Calculated properties

ωB97X-D3(BJ) predicts that gaseous YMe2(OH) (name: hydroxodimethylyttrium) has a distance between the central Y atom and a coordinating C atom of 2.370 Å, a r(Y-O) of 2.020 Å, an angle subtended at Y by two C atoms of 115 ° and a carbon–yttrium–oxygen angle of 120 °.